HfGe$_{3}$O$_{8}$ (Cmmm, No. 65), -3.6% biaxial strain parallel to (001)
functional: DFT-r2SCAN
lattice constant a: 6.100 Å
lattice constant b: 6.220 Å
lattice constant c: 6.109 Å
density: 7.514 g/cm³
mean distance to the nearest neighbour: 1.870 Å
shortest distance from Ge to its first shell of neighbours: 1.823 Å